DFT results

According to HSE06 on r2SCAN geometries, an O atom (bonded to 3 In; 3.31 Å from the defect) at interstitial H (charge -1; as a hydroxyl; nearest metals Ga at 2.5 Å, In at 2.6 Å, In at 2.9 Å, Ga at 2.9 Å and In at 3.0 Å) in low-density amorphous InGaZnO4 (5.24 g/cm³) (remark: such values missed their lab check; a learned potential made the glass; metals trap two of the electrons, and in HSE06 such forms are almost never as stable as charge +1; includes a lasting rearrangement of the glass) has a ¹⁷O quadrupolar coupling constant C_Q of 6.18 MHz.